Compound	Symmetry	Case	Functional	Remark	E_surf [J/m²]
tetragonal FrTl₂Cl₃(100) slab	I4/mmm	9.4 Å thick layer	N12-SX	doubtful: it includes the strain energy of another functional's geometry	0.12